Simulation summary

* 4H-germanium(0001) surface, 13.4-Å-thick slab passivated with hydrogen: LAK (remark: doubtful: it includes the strain energy of another functional's geometry) surface energy relative to the bulk and H2 molecules 0.213 J/m²
* zinc-blende SiGe [F-43m], (110) surface, 3.9 Å film, hydrogen-capped: PBEsol surface energy relative to the bulk and H2 molecules 0.245 J/m²